Computed values

| Crystal | Space group | Case | Method | Result | measured |
|---|---|---|---|---|---|
| L12 ScAl₃ | - | - | PBEsol | ρph(300 K) along the most conductive axis 6.33 μΩ-cm; maximum-to-minimum directional resistivity ratio 1.00; ρph(77 K) from Ziman's resistivity formula 0.47 μΩ-cm; phonon-limited TCR at 300 K 0.410 % per K; Drude scattering time τ at 300 K 23.3 fs; unscreened plasma energy ħω_p calculated with the PBEsol functional 5.77 eV | - |
| Sr₂Y₃N₄ | R3̄m | - | PBEsol | rigidity modulus 26 GPa; E-modulus 69 GPa | - |
| MgAl2B2 | P-3m1 | spin-orbit: if heavy | linear response in r2SCAN | electron-phonon coupling constant λ 0.55 | - |
| SrCuScTe3 | Cmcm | - | r2SCAN+rVV10 | calculated density 5.83 g/cm3; energy relative to competing phases -7 meV atom⁻¹; cohesive energy (E_coh) 4.27 eV atom⁻¹ | - |
| Li₂PbTeO₆ | R3 | - | DD-r2SCANH with spin-orbit coupling | theoretical energy band gap 3.2 eV | - |
| CuAlSi₂P₄ | I4̄ | - | r2SCAN | E_f -0.4 eV atom⁻¹ | - |
| stannite Cu₂CdSiTe₄ | I4̄2m | - | r2SCAN+rVV10 | calculated density 5.86 g/cm3; energy relative to competing phases 8 meV atom⁻¹; cohesive energy (E_coh) 3.26 eV atom⁻¹ | density 5.8811 g/cm³ (tetragonal, calculated from X-ray cell) |
| IrB | P6̄m2 | - | PBEsol | E_f -0.2 eV atom⁻¹ | - |